{"formula": "NaYMgWO6", "sg": "P21", "case": "holes", "xc": "HSE06 + SOC", "remark": "The holes are so heavy that they may hop rather than move in bands, which the calculation assumes", "thermopower at 300 K for a doping level of 1e+18 cm⁻³ [μV K⁻¹]": 726, "thermopower at 300 K for a doping level of 1e+19 cm⁻³ [μV K⁻¹]": 528, "thermopower at 300 K for a doping level of 1e+20 cm⁻³ [μV K⁻¹]": 332, "thermopower at 300 K for a doping level of 1e+21 cm⁻³ [μV K⁻¹]": 150}